When chd adsorbed on Ru(0001) precovered with 3.1 Me-amd per nm² (1.59 nm² cell, Me-amd: N,N'-dimethylacetamidinate, chd: 1,3-cyclohexadiene) is calculated with r²SCAN+rVV10//rev-vdW-DF2 (remark: the same calculation in rev-vdW-DF2 missed its lab check on clean surfaces; the clean surface's cell may differ in width; it binds differently on the clean surface), the change in adsorption energy relative to the clean surface (positive = weaker binding) is 2.40 eV.